Simulation summary

According to HSE06 hybrid DFT, TaGaSrO₅ in C2/c, #15 has a theoretical Eg (direct) of 5.31 eV and a theoretical electronic band gap Eg with SOC included of 5.22 eV.
At the r²SCAN+U level, the (02-21) surface of CdNiFe4O8 in R3m (remark: may be polar) shows a surface formation energy of 1.36 J/m².